Calculated properties

gaseous ZrH(iPr)3, name: hydridotriisopropylzirconium
functional: G0W0@ωB97X-D3(BJ)//ωB97X-D3(BJ)
remark: not checked against measurements
electron binding energy of occupied level 1, numbered downward from the highest with degenerate levels taken together: 8.0 eV
electron binding energy of occupied level 2, numbered downward from the highest with degenerate levels taken together: 8.4 eV
electron binding energy of occupied level 3, numbered downward from the highest with degenerate levels taken together: 9.1 eV
electron binding energy of occupied level 4, numbered downward from the highest with degenerate levels taken together: 11.8 eV
electron binding energy of occupied level 5, numbered downward from the highest with degenerate levels taken together: 12.1 eV
electron binding energy of occupied level 6, numbered downward from the highest with degenerate levels taken together: 12.4 eV

SiO2 on Si0.75Ge0.25(110) strained to Si, O atom (bonded to 1 P at 1.61 Å and 1 Si at 1.63 Å with an angle of 152°; bonded to the added P; 1.8 Å into the amorphous SiO2 from the interface) at a Si dangling bond (backed by two O and one Si) with P in place of the Si (charge 0; 1.5 Å into the amorphous SiO2 from the interface) in a stack
functional: HSE
remark: one small model of the interface
IAO partial charge on O in the ground state: -0.87 e

reaction Ni(tmeda)Cl2* → NiCl2* + tmeda* on Ni/Si-terminated NiSi(111) precovered with 2.6 Si per nm², 1.54 nm² cell, tmeda: tetramethylethylenediamine
functional: r2SCAN+rVV10//rev-vdW-DF2
remark: the same calculation in rev-vdW-DF2 missed its lab check on clean surfaces' barriers; the saddle has no imaginary mode on a rigid slab; the surface itself rearranges; the clean surface's value is doubtful; DFT didn't follow the whole path; may be bound too weakly, as this method favours another spin; further bonds break past the saddle; it binds differently on the clean surface
transition-state energy relative to that on the clean surface, both referenced to the gas phase: 1.27 eV

reaction Si3H8* → SiH3SiH2SiH2* + H* on Si-terminated MnP-type RhSi(011) (axes b < a < c) precovered with 4.4 PF3 per nm², A = 1.58 nm²
functional: r2SCAN+rVV10//rev-vdW-DF2
remark: the same calculation in rev-vdW-DF2 missed its lab check on clean surfaces' barriers; the saddle has no imaginary mode on a rigid slab; the clean surface was searched harder than the layer; it binds differently on the clean surface; the top lies below the separated reactants or products
transition-state energy relative to that on the clean surface, both referenced to the gas phase: 0.84 eV